First-principles data

monoclinic Ni$_2$Pd$_2$Fe$_6$CoMn (Pm), (2,2) superlattice; HSE12; D(E) averaged from about 0.4 eV below to about 0.4 eV above E$_F$ 0.255 states/eV per atom; spin polarization near the Fermi level -30.87 %; largest on-site spin moment 3.851 Bohr magnetons
ZrTa2N (P4/nmm); LAK; reflectance R at λ = 589 nm 51.39 %; real part of the complex refractive index at 589 nm 2.359; k (589 nm) 2.851; real part of the complex refractive index at 193 nm 2.108; k (193 nm) 2.467
trigonal MoCrAs$_4$ (P$\bar{3}$m1), (2,2) superlattice; LDA; theoretical E$_{gap}$ 0.00 eV
A15 SnV$_3$; HSE; D(E) averaged from about 0.4 eV below to about 0.4 eV above E$_F$ 0.871 states/eV per atom
rhombohedral HgZnAs$_2$P$_2$ (R3m), (2,2) superlattice; SCAN+rVV10 (remark: doubtful: it includes the strain energy of another functional's geometry); formation energy 0.18 eV atom⁻¹
rhombohedral Sc$_2$CdO (R$\bar{3}$m); r²SCAN; D(E) averaged from about 0.4 eV below to about 0.4 eV above E$_F$ 0.548 states/eV per atom
monoclinic AgPtRh (P2/c), (2,2) superlattice; rMS-RPBEl; mean atomic volume 15.1 A^3/atom
tetragonal Pt$_2$Co (I4/mmm); MS-B86bl; net magnetization 0.83 μ_B/atom